Simulation summary

r2SCAN run on AlRu₂W (110) surface (P4/mmm), d_slab = 4.2 Å finished: avg. NN distance rNN = 2.558 Å, distance between the top and bottom atomic planes of the slab = 2.268 Å, minimum distance between any two atoms = 2.524 Å
HSE06 run on LiLuTe₂ (11-20) surface (P-3m1), d_slab = 6.3 Å finished: avg. NN distance rNN = 2.842 Å, distance between the top and bottom atomic planes of the slab = 4.467 Å, minimum distance between any two atoms = 2.772 Å
PBEsol run on BaPtGa3, (100) film, about 11 Å thick, with Al for the outermost Ga finished: avg. NN distance rNN = 2.677 Å, thickness excluding van der Waals radii = 9.271 Å, distance from a substituent to the closest unsubstituted atom of the slab = 2.460 Å
r2SCAN run on In₅Sc₄Ti (101) surface (P4/mmm), d_slab = 9.3 Å (remark: doubtful) finished: avg. NN distance rNN = 2.998 Å, distance between the top and bottom atomic planes of the slab = 8.622 Å, minimum distance between any two atoms = 2.747 Å
r2SCAN run on Mg₂ScSn₃ (010) surface (Cmmm), d_slab = 14.3 Å finished: avg. NN distance rNN = 3.090 Å, distance between the top and bottom atomic planes of the slab = 11.85 Å, minimum distance between any two atoms = 3.089 Å
r2SCAN run on CN₂Ti₂V (001) surface (I4/mmm), d_slab = 12.7 Å finished: avg. NN distance rNN = 2.057 Å, distance between the top and bottom atomic planes of the slab = 10.72 Å, minimum distance between any two atoms = 1.987 Å
r2SCAN run on AgNiSc₂ (110) surface (P4/mmm), d_slab = 6.7 Å finished: avg. NN distance rNN = 2.698 Å, distance between the top and bottom atomic planes of the slab = 4.563 Å, minimum distance between any two atoms = 2.500 Å
HSE06 run on lanthanum yttrium sulfide (110) surface (P2₁/m), d_slab = 10.6 Å finished: avg. NN distance rNN = 2.666 Å, distance between the top and bottom atomic planes of the slab = 9.871 Å, minimum distance between any two atoms = 2.559 Å